Calculated properties

OI-HfO2, (211) surface plane / DFT-r2SCAN / surface energy 1.4 J/m^2
Hf4Se7S in P3m1 / r2SCAN+rVV10 / magnetization M 0.0 Bohr magnetons per atom
PbTa2PS2 in P-6m2 / DFT-r2SCAN / density 9.27 g/cm3 / formation energy with respect to competing phases 2 meV/atom / cohesive energy (E_coh) 5.69 eV per atom / electronic DOS g(EF) 0.22 per eV per atom
SrZr2CN2 in P-3m1, trigonal, (01-13) surface plane / DFT-r2SCAN / surface energy 1.2 J/m^2